Computed values

LiZn8GaSe9S (space group Pm, No. 6), no spin / r2SCAN+rVV10 / V/N 22.2 Å3/atom
PbO (space group P4/nmm, No. 129) / HSE06 hybrid DFT / formation energy per atom -1.05 eV atom⁻¹; vs expt.: formation enthalpy = -217.3 kJ/mol (litharge, 298 K)
B2O3-II / r2SCAN meta-GGA / Fröhlich coupling constant for electrons 1.39 / large-polaron binding energy Ep (electrons) 219.6 meV / Fröhlich polaron mass for electrons 0.818 m₀ / dimensionless Fröhlich parameter α (holes) 3.64 / ε∞ (polaron model input) 2.89 / ε_static (polaron model input) 6.2
Mn5Ge2Si (space group Cmcm, No. 63) / a learned potential, on slabs that it relaxed and DFT didn't / average surface energy of the equilibrium crystal shape from slabs relaxed with a machine-learned potential rather than DFT 1.73 J/m² / relative area of the predominant {hkl} family on the equilibrium crystal shape (ECS), from MLIP-optimized slabs without DFT reoptimization 17 % / Wulff shape flatness (MLIP-relaxed slabs, no DFT relaxation) 1.14 / elongation of the Wulff polyhedron based on surface slabs relaxed by a machine-learned force field instead of DFT 1.02 / sphericity Ψ of the Wulff construction from slabs optimized with a machine-learned interatomic potential and not with DFT 0.98
Cs6Sc8O15 (space group C2/m, No. 12) / DFT-LDA / incompressibility 75 GPa
Mg3B2N4 (space group Ccce) / HSE06 hybrid DFT / computed smallest direct band-gap energy Eg,dir 4.26 eV / ρ 1.90 g/cc / decomposition energy (negative if stable) 101 meV per atom
Na5WSbSe8 (space group Fdd2, No. 43) / r2SCAN+rVV10 / formation energy per atom -0.81 eV atom⁻¹
YAsS (space group Cmce, No. 64), (001) surface plane / r2SCAN meta-GGA / surface energy σ 0.57 J/m²
Be7C2N2 (space group Fd-3m, No. 227), (331) surface plane / r2SCAN meta-GGA / surface energy σ 1.76 J/m²
LaCu3 (space group R-3m, No. 166), (01-12) surface plane / r2SCAN+rVV10 / work function φ 3.21 eV
Zr12Co4As13 (space group P-3m1) / r2SCAN meta-GGA (remark: the magnetic order is undecided) / total magnetic moment per atom 0.04 μ_B/atom
Nd3Ru4Ge13 (space group Pm-3n) / r2SCAN meta-GGA / ρ 7.87 g/cc / decomposition energy (negative if stable) 80 meV per atom / total density of states (TDOS) at EF 0.39 per eV per atom